t-tellurium, interstitial Cr (Cr_i) / r2SCAN+rVV10 / shortest Cr–Te bond length, q = +2 2.71 Å / shortest Cr–Te bond length, q = +1 2.78 Å / shortest Cr–Te bond length, q = 0 2.64 Å